crystal, space group, system, functional, remark, minimum Si–P interatomic distance in charge state +4 [Å]
cubic GaAl3P4, P-43m, "Si_i, alloy with ordered site occupancies", DD-RSH-CAM, the guest may have taken a host atom's site, 2.25